Fe3AlInSi3 in P-1 | PBE0 (remark: doubtful: it includes the strain energy of another functional's geometry) | mixing energy relative to Fe3Al2Si3 and Fe3In2Si3 in the P-1 structure -14.59 meV atom⁻¹